Simulation summary

We ran rev-vdW-DF2//r²SCAN+rVV10 on the reaction HfCp2Cl2 → Hf(C5H5)2Cl* + Cl* (HfCp2Cl2 = dichlorobis(cyclopentadienyl)hafnium) at a full inhibitor layer of butanethiol (bound by BuSH → C4H9S* + ½ H2; 5.7 per nm²), less one molecule per cell, on pristine Ru(0001) (1.57 nm² surface unit cell) (remark: not checked against measurements; a product has no bond to the surface, and might desorb) and found that its reaction energy (from the separated reactants to the adsorbed products) is 0.54 eV.
We ran rev-vdW-DF2 on the reaction CHNH2* → NH2* + CH* on Mo/N-terminated β-Mo2N(001) (remark: not checked against measurements) and found that its reaction energy (each species adsorbed separately) is -1.22 eV.
We ran optB88-vdW//rev-vdW-DF2 on the reaction Ti(NH2)I3* → Ti(HI)(NH)I2* on N/Ti-terminated TiN(100) (remark: this method puts whole depositions too far uphill) and found that its reaction energy (each species adsorbed separately) is 2.24 eV.
We ran optB88-vdW//r²SCAN+rVV10 on the reaction Ru(EtCp)2 → Ru(EtCp)* + EtCp* (Ru(EtCp)2 = bis(ethylcyclopentadienyl)ruthenium) at a full inhibitor layer of ethanol (bound by EtOH → C2H5O* + ½ H2; 5.9 per nm²), less one molecule per cell, on bare Mo(110) (1.54 nm² cell) (remark: not checked against measurements; a product has no bond to the surface, and might desorb; the reference layer relaxed to a lower form) and found that its reaction energy (from the separated reactants to the adsorbed products) is 0.44 eV.
When SiH3* → SiH2* + H* on the Mo/Si-terminated (110) surface of tetragonal MoSi2 is calculated with rev-vdW-DF2 (remark: not checked against measurements), the reaction energy (each species adsorbed separately) is -0.27 eV.
When the reaction H* + H* → H2(g) (recombinative desorption) at neighbouring atoms of two dimers in one row (Ge-H and Ge-H) on H-covered Ge(001)-2×1, strained by +1.5% in its plane (2.64 nm² cell) is calculated with r²SCAN+rVV10 (remark: not checked against measurements), the reaction energy (to the separated products) is 1.63 eV, the reaction energy (to the adsorbed products, before desorption) is 1.58 eV and the desorption energy of the gaseous product is 0.05 eV.
When the reaction N-H* + MoO2Cl2 → N-MoO2Cl* + HCl on AlN(0001), with NH2 on three in four of the top Al atoms and NH3 on the rest (1.00 nm² cell) is calculated with rev-vdW-DF2//r²SCAN+rVV10 (remark: not checked against measurements; other bonds change too; the polar slab has an unscreened field), the reaction energy (from the separated reactants to the separated products) is -0.18 eV.
We ran optB88-vdW//rev-vdW-DF2 on the surface reaction W(CH3)2* + H* → W(CH3)* + CH4* on the Si-terminated (112) surface of tetragonal WSi2 (remark: this method puts whole depositions too far uphill) and found that its reaction energy (each species adsorbed separately) is 0.22 eV.